ZrTiGe2 (R-3m), -1.6% uniaxial strain along [0001] by LDA (remark: doubtful) => mean Fermi velocity 3.910 10⁵ m/s
CuSiSb2 (P4/mmm) by PBEsol (remark: doubtful) => mean Fermi velocity 10.03 10⁵ m/s